Relaxed structures from a DFT study of Sc on Si's site at the threading edge (a-type) dislocation in SiC (P63mc)

They can include metastable forms and reference structures, such as a clean host or a free molecule. Learned potentials proposed many of the starting structures, and made any amorphous part.

The defect in the dipole's cell (C240ScSi239, charge -1), relaxed in r2SCAN:
480
Lattice="13.9724 -16.1839 0.0157 16.7774 16.1839 -0.0009 0 0 10.0766" pbc="T T T"
Si 19.747 -5.763 0.018
Si 22.871 -5.744 0.019
Si 3 -3.271 0.006
Si 8.901 -3.327 0.01
Si 11.853 -3.197 0.009
Si 14.899 -3.149 0.008
Si 18.034 -3.06 0.015
Si 24.546 -3.042 0.024
Si 21.293 -2.95 0.04
Si 9.948 -0.523 0.007
Si 12.968 -0.448 0.007
Si 16.029 -0.395 0.012
Si 26.486 -0.397 0.023
Si 29.583 -0.439 0.014
Si 4.05 2.104 0.011
Si 7.656 2.096 0.023
Si 9.016 4.909 0.002
Si 12.032 10.412 -0.001
Si 16.798 13.046 0.001
Si 13.726 13.083 0.001
Si 4.799 -0.776 0.077
Si 7.106 -0.801 0.111
Si 19.153 -0.262 0.076
Si 23.344 -0.271 0.068
C 5.952 -3.474 1.85
C 19.714 2.616 1.819
C 22.665 2.579 1.826
C 14.845 -13.969 1.899
C 13.5 -11.274 1.897
C 16.629 -11.322 1.908
C 10.44 -11.235 1.888
C 9.009 -8.575 1.881
C 12.042 -8.599 1.892
C 15.116 -8.594 1.901
C 18.226 -8.587 1.908
C 21.332 -8.555 1.911
C 7.483 -6.002 1.877
C 10.505 -5.953 1.887
C 13.528 -5.905 1.896
C 16.611 -5.857 1.902
C 19.73 -5.779 1.917
C 22.888 -5.764 1.915
C 8.902 -3.357 1.886
C 3.013 -3.267 1.888
C 11.849 -3.221 1.897
C 14.88 -3.172 1.9
C 18.006 -3.076 1.908
C 21.292 -3.071 1.897
C 24.572 -3.061 1.914
C 7.283 -0.755 1.939
C 4.668 -0.688 1.926
C 1.828 -0.496 1.876
C 10.03 -0.542 1.886
C 12.971 -0.459 1.892
C 15.982 -0.406 1.898
C 26.526 -0.406 1.909
C 29.583 -0.444 1.9
C 19.004 -0.176 1.926
C 23.472 -0.209 1.909
C 4.111 2.09 1.897
C 7.518 2.057 1.905
C 10.791 2.213 1.894
C 13.899 2.292 1.885
C 25.513 2.342 1.882
C 28.519 2.256 1.891
C 16.882 2.381 1.869
C 5.823 4.805 1.894
C 8.985 4.881 1.902
C 12.112 4.971 1.892
C 15.168 5.031 1.883
C 18.149 5.123 1.868
C 24.222 5.069 1.871
C 21.186 5.154 1.877
C 10.47 7.669 1.895
C 13.562 7.699 1.888
C 16.605 7.723 1.881
C 19.646 7.7 1.877
C 22.726 7.661 1.877
C 21.195 10.219 1.874
C 18.168 10.333 1.883
C 12.042 10.394 1.892
C 15.127 10.381 1.886
C 16.805 13.032 1.888
C 13.744 13.066 1.89
Si 13.206 -14.861 2.527
Si 11.923 -12.159 2.524
Si 15.018 -12.188 2.523
Si 10.506 -9.481 2.524
Si 13.566 -9.494 2.526
Si 16.669 -9.505 2.527
Si 19.789 -9.518 2.527
Si 5.945 -6.811 2.522
Si 9.004 -6.846 2.523
Si 12.03 -6.833 2.525
Si 15.092 -6.791 2.526
Si 18.203 -6.738 2.529
Si 21.317 -6.689 2.532
Si 7.451 -4.289 2.516
Si 4.441 -4.248 2.516
Si 10.419 -4.204 2.523
Si 13.409 -4.119 2.526
Si 16.504 -4.043 2.528
Si 26.1 -3.988 2.536
Si 19.715 -3.901 2.534
Si 22.888 -3.902 2.539
Si 5.968 -1.776 2.511
Si 8.721 -1.611 2.523
Si 3.181 -1.507 2.533
Si 11.571 -1.436 2.522
Si 14.563 -1.381 2.52
Si 17.671 -1.273 2.519
Si 24.838 -1.262 2.535
Si 27.982 -1.341 2.532
Si 5.728 0.961 2.468
Si 9.301 1.183 2.506
Si 2.369 1.251 2.505
Si 12.457 1.317 2.514
Si 15.498 1.375 2.512
Si 26.922 1.363 2.524
Si 18.44 1.503 2.496
Si 23.953 1.47 2.515
Si 4.213 3.906 2.501
Si 7.428 3.891 2.501
Si 10.603 4.017 2.511
Si 13.693 4.082 2.514
Si 16.711 4.145 2.51
Si 25.665 4.091 2.52
Si 19.672 4.314 2.518
Si 22.692 4.284 2.523
Si 8.931 6.72 2.516
Si 12.035 6.777 2.517
Si 15.1 6.807 2.517
Si 24.246 6.79 2.52
Si 18.122 6.851 2.517
Si 21.181 6.863 2.521
Si 19.658 9.42 2.52
Si 10.465 9.5 2.519
Si 13.574 9.491 2.518
Si 16.629 9.476 2.519
Si 18.255 12.081 2.521
Si 15.237 12.153 2.519
Si 17.051 14.806 2.516
Sc 21.289 -0.908 2.596
Si 21.179 1.98 2.593
C 5.951 -1.863 4.328
C 21.179 1.774 4.304
C 13.255 -14.866 4.426
C 11.943 -12.168 4.42
C 15.035 -12.191 4.424
C 10.509 -9.494 4.415
C 13.571 -9.502 4.422
C 16.673 -9.504 4.429
C 19.791 -9.529 4.436
C 9.003 -6.86 4.406
C 5.941 -6.821 4.402
C 12.025 -6.847 4.416
C 15.084 -6.8 4.427
C 18.204 -6.734 4.437
C 21.318 -6.693 4.441
C 4.436 -4.276 4.388
C 7.451 -4.32 4.392
C 10.413 -4.23 4.406
C 13.384 -4.136 4.421
C 16.479 -4.057 4.433
C 26.138 -4.006 4.439
C 8.746 -1.687 4.403
C 3.224 -1.528 4.408
C 11.529 -1.463 4.417
C 14.51 -1.405 4.417
C 28.03 -1.355 4.427
C 17.592 -1.313 4.413
C 24.903 -1.297 4.431
C 5.664 1.047 4.415
C 9.272 1.18 4.423
C 2.406 1.256 4.416
C 12.401 1.305 4.419
C 15.438 1.36 4.413
C 23.984 1.437 4.411
C 26.972 1.351 4.419
C 18.376 1.506 4.399
C 4.216 3.917 4.411
C 7.418 3.866 4.415
C 10.588 4.005 4.416
C 13.672 4.067 4.414
C 16.696 4.131 4.408
C 25.67 4.074 4.415
C 19.667 4.281 4.397
C 22.691 4.253 4.4
C 8.924 6.706 4.42
C 12.031 6.765 4.417
C 15.098 6.794 4.412
C 18.12 6.838 4.401
C 21.177 6.849 4.398
C 24.244 6.781 4.404
C 19.656 9.408 4.399
C 10.474 9.487 4.424
C 13.586 9.478 4.417
C 16.637 9.467 4.407
C 15.267 12.142 4.412
C 18.275 12.071 4.401
C 17.1 14.79 4.412
C 19.704 -3.859 4.452
C 22.946 -3.925 4.457
C 21.706 -1.157 4.605
Si 14.872 -13.975 5.047
Si 10.445 -11.256 5.044
Si 13.509 -11.284 5.044
Si 16.634 -11.322 5.041
Si 9.006 -8.59 5.043
Si 12.042 -8.612 5.044
Si 15.116 -8.6 5.044
Si 18.231 -8.582 5.047
Si 21.331 -8.552 5.049
Si 7.478 -6.023 5.042
Si 10.498 -5.972 5.044
Si 13.518 -5.917 5.045
Si 16.604 -5.862 5.048
Si 19.748 -5.744 5.049
Si 5.947 -3.518 5.047
Si 8.891 -3.412 5.049
Si 3.037 -3.281 5.035
Si 11.822 -3.239 5.043
Si 14.851 -3.183 5.044
Si 17.989 -3.083 5.049
Si 4.781 -0.705 5.002
Si 12.912 -0.475 5.047
Si 15.922 -0.412 5.042
Si 26.556 -0.419 5.045
Si 23.404 -0.323 5.045
Si 18.915 -0.19 5.036
Si 7.51 2.018 5.04
Si 4.108 2.106 5.022
Si 10.766 2.207 5.039
Si 28.545 2.24 5.047
Si 13.863 2.275 5.04
Si 25.522 2.295 5.046
Si 16.847 2.359 5.046
Si 19.74 2.539 5.028
Si 22.644 2.498 5.027
Si 5.822 4.8 5.031
Si 8.975 4.864 5.028
Si 12.101 4.96 5.034
Si 15.158 5.014 5.036
Si 24.218 5.046 5.043
Si 18.151 5.1 5.039
Si 21.184 5.125 5.029
Si 22.721 7.646 5.039
Si 10.468 7.663 5.035
Si 13.563 7.69 5.036
Si 16.608 7.712 5.037
Si 19.646 7.686 5.037
Si 21.192 10.204 5.04
Si 18.178 10.325 5.036
Si 12.054 10.387 5.038
Si 15.14 10.374 5.038
Si 16.836 13.023 5.037
Si 13.777 13.061 5.036
Si 22.892 -5.753 5.053
Si 24.609 -3.069 5.053
Si 21.384 -2.916 5.094
Si 7.257 -1.006 5.094
Si 9.963 -0.56 5.064
Si 1.901 -0.505 5.057
Si 29.635 -0.453 5.053
C 14.863 -13.969 6.941
C 13.505 -11.271 6.933
C 16.627 -11.314 6.936
C 10.444 -11.24 6.929
C 9.009 -8.568 6.923
C 12.042 -8.593 6.931
C 15.115 -8.591 6.938
C 18.232 -8.589 6.946
C 21.333 -8.558 6.948
C 7.484 -5.992 6.916
C 10.495 -5.94 6.925
C 13.52 -5.898 6.935
C 16.61 -5.857 6.945
C 19.743 -5.762 6.95
C 5.949 -3.496 6.908
C 3.033 -3.278 6.905
C 8.868 -3.344 6.915
C 11.815 -3.216 6.928
C 14.86 -3.17 6.936
C 5.126 -0.784 6.876
C 6.768 -0.807 6.89
C 2.027 -0.51 6.939
C 9.808 -0.547 6.942
C 12.876 -0.468 6.933
C 29.669 -0.45 6.941
C 15.919 -0.42 6.928
C 26.591 -0.416 6.936
C 18.95 -0.322 6.9
C 23.554 -0.324 6.934
C 4.107 2.11 6.926
C 7.592 2.088 6.936
C 10.806 2.227 6.934
C 28.542 2.25 6.935
C 13.889 2.288 6.931
C 25.526 2.312 6.93
C 16.882 2.351 6.927
C 19.756 2.574 6.892
C 22.64 2.559 6.891
C 5.832 4.789 6.932
C 9 4.896 6.924
C 12.117 4.981 6.927
C 15.172 5.027 6.924
C 18.162 5.118 6.915
C 24.216 5.071 6.918
C 21.185 5.182 6.896
C 10.47 7.678 6.931
C 13.567 7.703 6.927
C 16.612 7.727 6.92
C 19.645 7.714 6.912
C 22.725 7.679 6.914
C 21.192 10.227 6.913
C 18.175 10.34 6.916
C 12.045 10.398 6.933
C 15.138 10.387 6.925
C 16.836 13.034 6.921
C 13.765 13.069 6.927
C 22.874 -5.745 6.954
C 17.999 -3.082 6.95
C 24.58 -3.061 6.956
C 21.29 -2.912 6.999
Si 4.572 -2.492 7.546
Si 21.203 3.484 7.54
Si 16.519 -13.115 7.569
Si 13.354 -13.05 7.567
Si 11.993 -10.365 7.564
Si 15.083 -10.393 7.565
Si 18.228 -10.439 7.567
Si 8.972 -10.303 7.564
Si 7.491 -7.706 7.562
Si 10.526 -7.696 7.564
Si 13.569 -7.689 7.565
Si 16.662 -7.677 7.567
Si 19.773 -7.621 7.569
Si 22.875 -7.59 7.573
Si 5.953 -5.179 7.563
Si 8.962 -5.09 7.567
Si 11.97 -5.001 7.563
Si 15.025 -4.968 7.565
Si 18.133 -4.896 7.569
Si 24.474 -4.86 7.575
Si 21.3 -4.793 7.583
Si 7.337 -2.542 7.569
Si 10.246 -2.327 7.564
Si 13.261 -2.258 7.562
Si 16.336 -2.207 7.564
Si 26.234 -2.187 7.572
Si 19.516 -2.085 7.575
Si 23.051 -2.075 7.592
Si 3.749 0.339 7.567
Si 8.089 0.336 7.586
Si 0.55 0.444 7.56
Si 11.241 0.45 7.569
Si 14.308 0.506 7.565
Si 25.153 0.544 7.572
Si 28.196 0.48 7.57
Si 17.318 0.578 7.565
Si 20.124 0.883 7.552
Si 22.34 0.859 7.556
Si 5.841 2.923 7.569
Si 9.135 3.09 7.558
Si 12.292 3.189 7.559
Si 15.336 3.248 7.561
Si 27.075 3.178 7.566
Si 24.141 3.337 7.553
Si 18.263 3.382 7.551
Si 7.392 5.769 7.554
Si 10.526 5.86 7.555
Si 13.621 5.915 7.556
Si 16.645 5.974 7.557
Si 19.661 5.997 7.556
Si 22.719 5.964 7.558
Si 21.187 8.515 7.558
Si 12.017 8.599 7.557
Si 15.094 8.616 7.557
Si 18.138 8.596 7.556
Si 19.721 11.161 7.556
Si 13.622 11.29 7.557
Si 16.694 11.266 7.556
Si 18.413 13.902 7.555
Si 15.365 13.961 7.555
C 8.964 -10.294 9.444
C 7.495 -7.689 9.442
C 5.958 -5.149 9.435
C 8.979 -5.072 9.45
C 4.516 -2.479 9.429
C 7.395 -2.502 9.436
C 3.561 0.365 9.435
C 8.285 0.373 9.443
C 17.452 0.601 9.449
C 20.409 0.892 9.443
C 22.045 0.876 9.444
C 15.375 3.269 9.445
C 24.113 3.348 9.42
C 18.297 3.394 9.415
C 21.205 3.541 9.405
C 16.656 5.983 9.441
C 19.664 6.018 9.435
C 22.724 5.985 9.435
C 21.193 8.529 9.44
C 15.092 8.624 9.449
C 18.135 8.605 9.443
C 19.708 11.168 9.445
C 16.679 11.276 9.45
C 18.365 13.913 9.447
C 14.428 -15.726 9.46
C 16.492 -13.107 9.472
C 13.321 -13.037 9.461
C 11.983 -10.354 9.456
C 15.074 -10.385 9.466
C 18.229 -10.444 9.473
C 10.529 -7.685 9.451
C 13.572 -7.678 9.461
C 16.666 -7.672 9.469
C 19.772 -7.621 9.474
C 11.986 -4.984 9.458
C 15.042 -4.954 9.464
C 18.145 -4.886 9.472
C 24.461 -4.856 9.476
C 21.301 -4.811 9.474
C 10.296 -2.303 9.454
C 13.309 -2.24 9.459
C 16.381 -2.19 9.466
C 26.191 -2.179 9.473
C 19.56 -2.067 9.495
C 23 -2.076 9.502
C 11.347 0.473 9.451
C 14.396 0.526 9.455
C 28.121 0.494 9.462
C 25.037 0.57 9.459
C 5.847 2.878 9.466
C 9.167 3.104 9.465
C 12.331 3.206 9.456
C 27.044 3.197 9.45
C 7.393 5.765 9.461
C 10.538 5.867 9.459
C 13.634 5.928 9.451
C 8.904 8.59 9.461
C 12.016 8.606 9.456
C 13.606 11.298 9.453
C 15.321 13.97 9.451
Si 19.821 2.575 10.043
Si 22.585 2.558 10.049
Si 14.812 -13.964 10.086
Si 13.486 -11.264 10.084
Si 16.612 -11.31 10.087
Si 10.426 -11.23 10.081
Si 9.004 -8.561 10.08
Si 12.039 -8.585 10.082
Si 15.114 -8.583 10.084
Si 18.233 -8.584 10.086
Si 21.333 -8.55 10.089
Si 7.484 -5.971 10.081
Si 10.506 -5.932 10.083
Si 13.534 -5.885 10.083
Si 16.624 -5.843 10.085
Si 5.949 -3.433 10.065
Si 1.896 -0.498 10.069
Si 10.862 2.239 10.079
Si 13.948 2.302 10.076
Si 25.471 2.326 10.08
Si 28.489 2.258 10.084
Si 16.946 2.369 10.068
Si 5.833 4.788 10.071
Si 12.137 4.993 10.076
Si 15.192 5.04 10.073
Si 18.185 5.121 10.068
Si 24.199 5.069 10.072
Si 21.19 5.2 10.079
Si 10.475 7.687 10.076
Si 13.568 7.715 10.075
Si 16.614 7.732 10.075
Si 19.649 7.728 10.077
Si 22.729 7.689 10.078
Si 21.197 10.247 10.078
Si 18.164 10.345 10.077
Si 15.124 10.397 10.076

The defect in the dipole's cell (C240ScSi239, charge -1), relaxed in r2SCAN:
480
Lattice="13.9724 -16.1839 0.0157 16.7774 16.1839 -0.0009 0 0 10.0766" pbc="T T T"
Si 3.013 -3.269 0.003
Si 8.91 -3.34 0.01
Si 11.862 -3.203 0.015
Si 14.914 -3.139 0.018
Si 9.945 -0.53 0.015
Si 12.948 -0.446 0.024
Si 4.041 2.111 0.007
Si 7.639 2.093 0.026
Si 10.835 2.239 0.016
Si 13.909 2.319 0.022
Si 16.883 2.418 0.048
Si 9.001 4.908 0.007
Si 12.117 4.998 0.01
Si 15.165 5.067 0.015
Si 13.564 7.722 0.002
Si 4.813 -0.772 0.074
Si 7.119 -0.81 0.113
Si 15.968 -0.38 0.082
Si 19.118 -0.263 0.088
C 5.965 -3.473 1.849
C 22.582 2.472 1.828
C 19.702 2.578 1.826
C 14.838 -13.964 1.894
C 10.421 -11.256 1.878
C 13.492 -11.274 1.891
C 16.624 -11.309 1.905
C 8.997 -8.601 1.875
C 12.039 -8.608 1.889
C 15.12 -8.585 1.899
C 18.236 -8.564 1.907
C 21.334 -8.548 1.91
C 7.487 -6.016 1.873
C 10.51 -5.97 1.887
C 13.538 -5.904 1.899
C 16.629 -5.839 1.903
C 22.911 -5.775 1.902
C 19.772 -5.73 1.912
C 8.917 -3.378 1.885
C 3.03 -3.261 1.885
C 11.861 -3.229 1.904
C 14.896 -3.162 1.913
C 24.625 -3.093 1.892
C 18.04 -3.046 1.907
C 21.404 -2.964 1.879
C 7.314 -0.774 1.933
C 4.686 -0.676 1.926
C 10.037 -0.553 1.894
C 1.841 -0.491 1.871
C 12.967 -0.457 1.911
C 26.535 -0.415 1.88
C 29.593 -0.443 1.889
C 23.445 -0.324 1.862
C 18.952 -0.126 1.911
C 4.095 2.103 1.895
C 7.489 2.051 1.908
C 10.763 2.207 1.906
C 28.506 2.25 1.88
C 13.867 2.302 1.906
C 25.479 2.297 1.859
C 16.833 2.428 1.914
C 5.814 4.814 1.895
C 8.971 4.879 1.906
C 12.096 4.971 1.902
C 24.189 5.019 1.854
C 15.146 5.051 1.898
C 18.14 5.122 1.871
C 21.172 5.128 1.861
C 22.722 7.641 1.868
C 10.472 7.662 1.895
C 13.561 7.702 1.891
C 16.607 7.728 1.882
C 19.651 7.695 1.873
C 21.205 10.216 1.87
C 18.182 10.335 1.88
C 12.062 10.381 1.885
C 15.141 10.382 1.882
C 16.824 13.035 1.882
C 13.77 13.063 1.88
C 15.959 -0.393 1.955
Si 13.2 -14.859 2.519
Si 11.912 -12.164 2.515
Si 15.012 -12.182 2.519
Si 10.498 -9.499 2.517
Si 13.566 -9.494 2.522
Si 16.672 -9.49 2.525
Si 19.789 -9.51 2.527
Si 9.004 -6.868 2.519
Si 5.95 -6.828 2.516
Si 12.037 -6.842 2.524
Si 15.105 -6.781 2.527
Si 18.225 -6.709 2.529
Si 21.336 -6.685 2.53
Si 4.456 -4.25 2.512
Si 7.46 -4.302 2.514
Si 10.432 -4.221 2.525
Si 13.425 -4.119 2.533
Si 16.529 -4.025 2.531
Si 26.147 -4.012 2.526
Si 22.986 -3.949 2.537
Si 19.743 -3.844 2.539
Si 5.987 -1.77 2.51
Si 8.737 -1.636 2.523
Si 3.197 -1.499 2.531
Si 11.574 -1.443 2.533
Si 24.918 -1.31 2.514
Si 28.002 -1.343 2.522
Si 17.679 -1.248 2.534
Si 5.69 0.991 2.474
Si 9.273 1.163 2.513
Si 2.361 1.259 2.502
Si 12.431 1.317 2.532
Si 15.463 1.398 2.545
Si 23.918 1.433 2.505
Si 26.912 1.353 2.511
Si 18.379 1.531 2.505
Si 4.202 3.918 2.501
Si 7.412 3.891 2.504
Si 10.586 4.013 2.52
Si 13.676 4.093 2.529
Si 25.639 4.06 2.505
Si 16.688 4.181 2.533
Si 22.654 4.214 2.502
Si 19.664 4.292 2.506
Si 8.929 6.717 2.519
Si 12.036 6.774 2.523
Si 15.098 6.821 2.524
Si 21.18 6.838 2.513
Si 24.231 6.75 2.51
Si 18.125 6.853 2.516
Si 19.669 9.417 2.516
Si 10.49 9.482 2.516
Si 13.591 9.486 2.517
Si 16.643 9.48 2.517
Si 18.274 12.084 2.518
Si 15.262 12.153 2.514
Si 17.065 14.809 2.511
Si 14.555 -1.377 2.558
Si 21.944 -1.276 2.634
Si 21.106 1.796 2.629
C 5.967 -1.858 4.327
C 13.256 -14.863 4.418
C 11.939 -12.17 4.411
C 15.033 -12.185 4.419
C 10.509 -9.504 4.408
C 13.577 -9.499 4.418
C 16.678 -9.493 4.427
C 19.792 -9.526 4.435
C 9.01 -6.874 4.403
C 5.948 -6.833 4.397
C 12.04 -6.849 4.417
C 15.103 -6.787 4.428
C 18.227 -6.716 4.435
C 21.338 -6.704 4.437
C 4.452 -4.276 4.384
C 7.464 -4.33 4.391
C 10.432 -4.243 4.409
C 13.409 -4.128 4.43
C 16.513 -4.033 4.437
C 23.017 -4.011 4.441
C 26.185 -4.031 4.424
C 19.757 -3.837 4.443
C 8.768 -1.71 4.404
C 3.243 -1.52 4.406
C 11.54 -1.468 4.427
C 22.071 -1.351 4.366
C 28.075 -1.358 4.416
C 17.617 -1.285 4.436
C 25.027 -1.33 4.391
C 5.643 1.063 4.417
C 9.252 1.167 4.43
C 2.403 1.263 4.413
C 12.38 1.308 4.437
C 26.973 1.345 4.404
C 15.405 1.387 4.443
C 23.976 1.408 4.384
C 18.314 1.544 4.434
C 21.124 1.685 4.375
C 4.207 3.925 4.41
C 7.406 3.862 4.418
C 10.575 4.001 4.424
C 13.659 4.078 4.429
C 25.66 4.055 4.4
C 16.671 4.173 4.424
C 22.672 4.222 4.37
C 19.645 4.288 4.383
C 8.925 6.699 4.422
C 12.037 6.757 4.421
C 15.097 6.812 4.415
C 21.176 6.836 4.391
C 24.24 6.757 4.396
C 18.119 6.853 4.398
C 19.669 9.409 4.394
C 10.506 9.454 4.419
C 13.607 9.473 4.412
C 16.652 9.475 4.404
C 15.294 12.141 4.405
C 18.295 12.075 4.397
C 17.124 14.794 4.406
C 14.523 -1.39 4.453
Si 14.867 -13.97 5.042
Si 10.433 -11.268 5.034
Si 13.505 -11.283 5.038
Si 16.63 -11.313 5.038
Si 9.001 -8.608 5.037
Si 12.043 -8.617 5.04
Si 15.121 -8.591 5.043
Si 18.238 -8.573 5.046
Si 21.335 -8.559 5.049
Si 7.485 -6.036 5.038
Si 10.507 -5.985 5.044
Si 13.532 -5.912 5.048
Si 16.626 -5.843 5.049
Si 19.779 -5.739 5.046
Si 5.962 -3.52 5.044
Si 3.056 -3.276 5.032
Si 11.837 -3.243 5.05
Si 24.67 -3.098 5.035
Si 4.8 -0.694 5.001
Si 29.659 -0.452 5.047
Si 23.552 -0.376 5.014
Si 26.609 -0.428 5.039
Si 7.485 2.01 5.043
Si 4.096 2.115 5.022
Si 10.742 2.203 5.05
Si 28.54 2.238 5.037
Si 25.507 2.277 5.032
Si 22.603 2.465 5.015
Si 19.719 2.557 5.019
Si 5.814 4.802 5.032
Si 8.964 4.858 5.033
Si 12.088 4.959 5.045
Si 24.195 5.016 5.031
Si 18.143 5.122 5.037
Si 21.177 5.106 5.019
Si 10.479 7.645 5.037
Si 22.72 7.629 5.031
Si 13.566 7.694 5.04
Si 16.613 7.725 5.037
Si 19.653 7.687 5.032
Si 21.204 10.202 5.035
Si 18.194 10.329 5.033
Si 12.082 10.371 5.033
Si 15.158 10.377 5.034
Si 16.858 13.027 5.032
Si 13.81 13.058 5.027
Si 22.934 -5.805 5.051
Si 8.909 -3.431 5.05
Si 14.876 -3.167 5.061
Si 18.029 -3.056 5.059
Si 21.492 -2.978 5.057
Si 7.285 -1.034 5.101
Si 9.97 -0.569 5.07
Si 1.917 -0.5 5.053
Si 12.912 -0.469 5.064
Si 15.926 -0.371 5.068
Si 18.865 -0.121 5.064
Si 13.831 2.291 5.066
Si 16.791 2.418 5.074
Si 15.136 5.044 5.05
C 19.815 -0.509 6.534
C 22.588 2.56 6.842
C 14.857 -13.966 6.936
C 10.431 -11.252 6.92
C 13.499 -11.27 6.928
C 16.622 -11.307 6.934
C 9.006 -8.584 6.917
C 12.043 -8.596 6.927
C 15.121 -8.58 6.936
C 18.236 -8.579 6.944
C 21.335 -8.562 6.949
C 7.49 -6.003 6.913
C 10.505 -5.948 6.926
C 13.539 -5.887 6.938
C 16.635 -5.833 6.947
C 19.772 -5.757 6.946
C 5.962 -3.498 6.905
C 8.883 -3.355 6.916
C 3.049 -3.274 6.902
C 11.836 -3.216 6.934
C 24.639 -3.111 6.933
C 5.139 -0.782 6.875
C 6.78 -0.81 6.888
C 9.814 -0.553 6.946
C 2.038 -0.505 6.936
C 12.883 -0.459 6.947
C 23.594 -0.424 6.87
C 26.589 -0.412 6.93
C 29.677 -0.446 6.935
C 4.099 2.115 6.925
C 7.575 2.086 6.941
C 10.778 2.228 6.946
C 28.528 2.247 6.925
C 25.493 2.29 6.913
C 19.694 2.583 6.871
C 5.823 4.792 6.933
C 8.986 4.893 6.929
C 12.098 4.985 6.938
C 24.198 5.043 6.909
C 15.125 5.09 6.935
C 18.143 5.166 6.912
C 21.156 5.165 6.891
C 10.476 7.663 6.933
C 13.56 7.718 6.929
C 16.609 7.748 6.919
C 19.647 7.724 6.907
C 22.721 7.663 6.907
C 21.203 10.227 6.908
C 18.188 10.348 6.912
C 12.07 10.383 6.926
C 15.151 10.394 6.921
C 16.854 13.039 6.915
C 13.79 13.069 6.917
C 22.913 -5.793 6.951
C 14.906 -3.137 6.951
C 18.072 -3.035 6.95
C 21.414 -3.008 6.959
C 15.97 -0.363 6.954
C 13.845 2.313 6.957
C 16.752 2.518 6.95
Sc 21.811 0.605 7.255
Si 4.588 -2.491 7.544
Si 19.717 -2.127 7.476
Si 23.133 -2.126 7.545
Si 25.08 0.517 7.542
Si 24.074 3.284 7.529
Si 18.211 3.45 7.55
Si 21.179 3.446 7.524
Si 22.702 5.938 7.544
Si 13.638 11.292 7.55
Si 15.383 13.965 7.546
Si 13.341 -13.05 7.559
Si 16.511 -13.11 7.566
Si 11.98 -10.373 7.557
Si 15.077 -10.387 7.562
Si 18.223 -10.432 7.566
Si 8.95 -10.327 7.552
Si 7.487 -7.723 7.556
Si 10.522 -7.708 7.56
Si 13.571 -7.685 7.564
Si 16.669 -7.661 7.566
Si 19.781 -7.617 7.566
Si 5.963 -5.183 7.56
Si 8.969 -5.103 7.566
Si 11.979 -5.003 7.566
Si 15.047 -4.947 7.571
Si 18.167 -4.868 7.568
Si 24.508 -4.892 7.561
Si 21.363 -4.832 7.566
Si 7.352 -2.55 7.569
Si 10.259 -2.334 7.569
Si 13.281 -2.249 7.574
Si 16.391 -2.155 7.587
Si 26.259 -2.189 7.552
Si 3.756 0.341 7.564
Si 8.092 0.335 7.59
Si 0.554 0.447 7.554
Si 11.235 0.454 7.581
Si 14.291 0.535 7.592
Si 28.19 0.477 7.558
Si 19.339 0.913 7.592
Si 5.83 2.924 7.57
Si 9.113 3.088 7.565
Si 12.255 3.197 7.576
Si 27.043 3.161 7.55
Si 15.247 3.343 7.588
Si 7.382 5.768 7.556
Si 10.514 5.854 7.561
Si 13.59 5.946 7.566
Si 16.623 6.004 7.562
Si 19.657 6.009 7.552
Si 21.192 8.513 7.552
Si 8.916 8.57 7.557
Si 12.02 8.596 7.556
Si 15.093 8.628 7.557
Si 18.144 8.605 7.553
Si 19.734 11.164 7.553
Si 16.708 11.272 7.552
Si 18.428 13.906 7.551
Si 17.12 0.857 7.733
C 20.302 0.876 9.325
C 11.968 -10.363 9.45
C 8.938 -10.32 9.434
C 7.488 -7.704 9.436
C 10.52 -7.701 9.448
C 5.966 -5.152 9.432
C 8.984 -5.085 9.448
C 4.529 -2.477 9.428
C 7.408 -2.509 9.434
C 19.608 -2.054 9.448
C 3.569 0.368 9.433
C 8.286 0.374 9.445
C 24.992 0.539 9.444
C 27.013 3.178 9.438
C 24.053 3.301 9.409
C 18.249 3.407 9.422
C 21.162 3.517 9.393
C 16.636 5.995 9.446
C 19.651 6.017 9.431
C 22.704 5.965 9.423
C 21.193 8.524 9.434
C 15.089 8.629 9.449
C 18.137 8.609 9.442
C 19.719 11.17 9.442
C 13.617 11.297 9.447
C 16.689 11.279 9.446
C 18.378 13.917 9.442
C 15.335 13.971 9.442
C 14.432 -15.724 9.454
C 16.484 -13.1 9.469
C 13.308 -13.039 9.454
C 15.067 -10.38 9.463
C 18.223 -10.433 9.473
C 13.569 -7.677 9.461
C 16.669 -7.66 9.469
C 19.778 -7.608 9.474
C 11.99 -4.989 9.461
C 15.052 -4.945 9.47
C 18.162 -4.87 9.471
C 24.481 -4.871 9.463
C 21.327 -4.802 9.472
C 10.305 -2.31 9.458
C 13.317 -2.236 9.472
C 16.398 -2.163 9.489
C 26.208 -2.189 9.455
C 23.035 -2.113 9.454
C 11.334 0.474 9.462
C 14.361 0.543 9.481
C 28.114 0.488 9.45
C 21.895 0.805 9.453
C 5.834 2.883 9.468
C 9.145 3.104 9.473
C 12.297 3.213 9.472
C 15.321 3.305 9.472
C 7.383 5.769 9.463
C 10.522 5.866 9.465
C 13.608 5.941 9.461
C 8.907 8.584 9.459
C 12.014 8.604 9.455
C 17.32 0.658 9.582
Si 23.263 -0.297 10.037
Si 22.51 2.474 10.013
Si 19.772 2.57 10.031
Si 14.803 -13.961 10.08
Si 13.474 -11.266 10.078
Si 16.605 -11.302 10.084
Si 10.404 -11.248 10.069
Si 8.991 -8.585 10.073
Si 12.033 -8.594 10.078
Si 15.113 -8.577 10.082
Si 18.235 -8.571 10.085
Si 21.333 -8.548 10.088
Si 7.487 -5.985 10.077
Si 10.508 -5.946 10.081
Si 13.541 -5.884 10.085
Si 16.637 -5.83 10.084
Si 22.892 -5.752 10.083
Si 19.766 -5.746 10.087
Si 5.96 -3.437 10.063
Si 24.578 -3.059 10.075
Si 18.068 -3.036 10.075
Si 21.341 -2.926 10.059
Si 1.903 -0.494 10.064
Si 26.472 -0.403 10.069
Si 29.584 -0.438 10.079
Si 25.428 2.299 10.054
Si 28.47 2.253 10.071
Si 5.823 4.794 10.071
Si 24.167 5.027 10.054
Si 18.166 5.134 10.072
Si 21.172 5.178 10.066
Si 10.475 7.682 10.076
Si 16.613 7.742 10.076
Si 19.649 7.725 10.074
Si 22.723 7.669 10.069
Si 21.204 10.242 10.074
Si 18.174 10.348 10.074
Si 12.048 10.404 10.069
Si 15.134 10.4 10.072
Si 16.812 13.05 10.072
Si 13.744 13.083 10.065
